LDA run on PbTe (P63/mmc) finished: lowest optical phonon frequency at Γ (imaginary shown as negative) = 37.45 1/cm
PBEsol run on Nb5Ti (P-6m2) (remark: doubtful: the cell and its end members may not have kept one structure) finished: mixing energy relative to Ti and Nb in the P6/mmm structure = 8.399 meV/atom
PET-OMAD-S (machine-learned potential) run on AlSiCN (P3m1), -2.4% uniaxial strain along [11-20] finished: mean atomic volume = 10.3 Å³ per atom
HSE06 run on cubic CdS (F-43m), +1.5% shear strain between [110] and [001] finished: theoretical band-gap energy = 2.10 eV [lab value: unstrained CdS (sphalerite, F-43m): band gap 2.42 eV (298 K)]
HSE06 run on ZnYPO (R-3m), +2.25% shear strain between [1-100] and [11-20] (remark: without LO-TO splitting) finished: ω_max(Γ) = 477 1/cm
PET-OMat-S (machine-learned potential) run on AlIr2ZrY (I-4m2) (remark: without LO-TO splitting) finished: ω_max(Γ) = 331 1/cm
r2SCAN run on Li3PO4 (I-42m) finished: length of lattice vector a = 4.321 Å, unit cell dimension c = 8.192 Å, crystallographic density Dx = 2.515 g cm⁻³, mean distance to the closest neighbouring atom = 1.700 Å [lab value: Li3PO4 (phase not stated): density 2.45 g/cm³]
PBEsol run on TlHGeF6 (P1) (remark: without LO-TO splitting) finished: ω_max(Γ) = 2154 1/cm